Simulation summary

CsTeO<sub>2</sub>F (space group No. 8) / r2SCAN+rVV10 / atomic volume: 20.4 A^3/atom
Ba<sub>6</sub>Ti<sub>4</sub>O<sub>13</sub>(O<sub>2</sub>) (space group No. 51) / r2SCAN+rVV10 / atomic volume: 13.9 A^3/atom